Y(0001) on ZnTiO3(10−14) (ilmenite structure) was studied in r2SCAN+rVV10 (remark: this method failed its lab check), where its interfacial cleavage energy equals 3.05 J m-2, its metal–substrate work of adhesion W_a (not exceeding 2σ_metal) equals 2.42 J m-2 and its wetting angle equals 0 degrees.
the interface between Cu (001) and YVO4 (100) (zircon structure) was studied in r2SCAN+rVV10 (remark: this method failed a lab check: a work of adhesion's change between two substrates), where its interfacial cleavage energy equals 0.83 J m-2, its metal–substrate work of adhesion W_a (not exceeding 2σ_metal) equals 0.83 J m-2 and its wetting angle equals 126 degrees.
Within r2SCAN+rVV10, InP (110) [F-43m]/MgV2O6 (001) [C2/m] is found to have a work of separation (WoS) of 0.38 J m-2, a minimum distance across the interface d_min of 2.14 Å and an interface dipole (ID) of -0.19 eV.
InSb (100) [F-43m]/NaTlO2 (10-14) [R-3m] was studied in r2SCAN+rVV10, where its work of separation (WoS) equals 0.75 J m-2, its minimum distance across the interface d_min equals 2.12 Å and its interface dipole (ID) equals 0.53 eV.
Within r2SCAN+rVV10, HfSi2 (010) [Cmcm]/WTe2 (001) [Pmn2_1] is found to have a work of separation (WoS) of 0.92 J m-2, a minimum distance across the interface d_min of 2.74 Å and a contact potential of -0.15 eV.
Fm-3m Co2MnGe(100) on Fm-3m MgO(100) was studied in r2SCAN+rVV10 (remark: this method failed a lab check: work of separation), where its work of separation (WoS) equals 2.03 J m-2.
Ti3AlN (100) [Pm-3m]/Ir (100) [Fm-3m] was studied in r2SCAN+rVV10, where its work of separation (WoS) equals 5.45 J m-2, its minimum distance across the interface d_min equals 2.46 Å and its contact potential equals -1.51 eV.
Within r2SCAN+rVV10, LaSe (100) [Fm-3m]/ZnTiO3 (0001) [R-3] (remark: this method failed a lab check: work of separation) is found to have a work of separation (WoS) of 1.41 J m-2.
LaMg (110) [Pm-3m]/Si (110) [Fd-3m] was studied in r2SCAN+rVV10 (remark: this method failed a lab check: work of separation), where its work of separation (WoS) equals 2.99 J m-2.
Within r2SCAN+rVV10, the interface between NiAl (110) and Ti-terminated CaTiO3 (010) (orthorhombic perovskite structure) (remark: this method failed a lab check: a work of adhesion's change between two substrates) is found to have an interfacial cleavage energy of 1.22 J m-2, a metal–substrate work of adhesion W_a (not exceeding 2σ_metal) of 1.22 J m-2 and a wetting angle of 113 degrees.
AgGaSe2 (110) [I-42d]/AgAlSe2 (110) [I-42d], coincidence cell 3 was studied in r2SCAN+rVV10, where its interfacial separation energy per unit area equals 0.51 J m-2, its closest atomic contact across the interface equals 2.40 Å and its interfacial dipole step Δ_dip equals -0.07 eV.
I4/mmm Sr3Ti2O7(001) on C2/c Bi2Se3O10(100) was studied in r2SCAN+rVV10, where its work of separation (WoS) equals 1.02 J m-2, its minimum distance across the interface d_min equals 1.75 Å and its interface dipole (ID) equals -3.36 eV.